When a neutral Ta vacancy in TaW4N5 (space group P-6m2) (40-atom cell) is calculated with v2-sregTM, the DOS within ~0.4 eV of E_F is 0.422 states/eV per atom.
When rhombohedral YRh2PdGa4(11-20) (space group R-3m, No. 166) (4.2 Å thick film) is calculated with GGA-PBEsol, the work function Φ is 4.27 eV.
When rhombohedral ordered Hf0.75Ti0.25S2 (space group R-3m, No. 166) is calculated with HSE (remark: doubtful: it includes the strain energy of another functional's geometry), the mixing enthalpy with respect to Fd-3m TiS2 and Fd-3m HfS2 is 6.384 meV atom⁻¹.
We ran r²SCAN+D3(BJ) on Hf2Au3 (space group P4/nmm) and found that its mean atomic volume is 18.4 Å^3/atom.
We ran r²SCAN+rVV10 on Pb4SnGeBr12 (space group C2/m) and found that its formation energy per atom is -1.10 eV/atom.
We ran SevenNet-l3i5+D3(BJ) (machine-learned potential) on an atomically thin sheet of monoclinic ordered InTe0.25Se0.375S0.375 (space group Cm, No. 8) (1L) and found that its energy of cleavage is 0.25 J/m^2.
We ran r²SCAN+D4 on the neutral Bi self-interstitial in elpasolite Cs2NaBiCl6 (30-atom supercell, referenced to the pure elements) and found that its formation enthalpy is 4.00 eV.
When the (100) surface of Ir8Cu (space group I4/mmm) (8.1 Å film) is calculated with HSE, the DOS within ~0.2 eV of E_F is 0.848 states/eV per atom.